Simulation summary

[TASK] C6H13ClN2 (Cmc21), pressure: 1 GPa: mean electron effective mass = 1.41 electron masses
[HISS] Zr5SSe9 (P3m1), pressure: 1.5 GPa: theoretical smallest direct gap = 1.951 eV
[optB88-vdW] Nb5RuGe2 (P-4m2): density of states within about 0.2 eV of the Fermi level = 0.478 states/eV per atom
[DFT-PBEsol] InAl3P2As2 (Cmm2): theoretical smallest direct gap = 1.271 eV